{"formula": "Mo(OH) adsorbed on Mo(110)", "xc": "rev-vdW-DF2", "shortest Mo_ads–Mo_surf distance [Å]": 2.40, "minimum adsorbate–surface O–Mo distance [Å]": 2.18, "molybdenum–oxygen bond length in the adsorbate [Å]": 2.08, "oxygen–hydrogen bond length in the adsorbate [Å]": 0.97}
{"formula": "Mo(N(CH3)2)(NH2) adsorbed on Mo/N-terminated β-Mo2N(001)", "xc": "rev-vdW-DF2", "shortest Mo_ads–Mo_surf distance [Å]": 2.28, "minimum adsorbate–surface N–Mo distance [Å]": 2.18, "d_max(Mo-N) within the adsorbate [Å]": 2.14, "d_max(C-N) within the adsorbate [Å]": 1.48}